Calculated properties

corundum-type titanium sesquioxide in R-3c | HSE | theoretical band gap: 1.7 eV; vs observed: band gap = 0.1 eV (α, approximate value)
orthorhombic CuFeO(AsO4) in Pnma | r²SCAN | formation energy per atom: -1.3 eV atom⁻¹
trigonal BAsO3Se in P31 | r²SCAN+rVV10 | net spin moment: 0.0 Bohr magnetons per atom
MgZrSe3 in P21/m | r²SCAN+rVV10 | formation energy per atom: -1.5 eV atom⁻¹
tetragonal KTl3Co8S8 in P4/mmm | r²SCAN | bulk modulus B_0: 53 GPa
hexagonal Hg3AsS4Cl in P63mc, (0001) face | r²SCAN+rVV10 (remark: may be polar) | surface energy γ: 0.3 J m-2
trigonal Cu2MnTiO6 in P-3m1 | r²SCAN+U (remark: the magnetic order is undecided) | net spin moment: 0.2 Bohr magnetons per atom
triclinic ScSn2SbS6 in P1 | rev-vdW-DF2 | average volume per atom: 24 Å³/atom
ThMnCoSn2 in P4/nmm | r²SCAN with spin-orbit coupling, self-consistent | magnetic anisotropy energy density K calculated self-consistently with r²SCAN: 0.74 MJ/m³ | magnetocrystalline anisotropy energy per magnetic site in r2SCAN with self-consistent spin-orbit coupling: 0.485 meV
LaTa5N4 in I-4m2 | r²SCAN | average volume per atom: 15 Å³/atom
tetragonal LaMgSi2 in I41/amd | r²SCAN | net spin moment: 0.0 Bohr magnetons per atom
Au2S in Cmce, no spin | r²SCAN+rVV10 | density: 10.15 g/cm^3 | cohesive energy: 3.60 eV atom⁻¹; vs observed: Au2S (cubic, Pn-3m): density = 11 g/cm³ (298 K)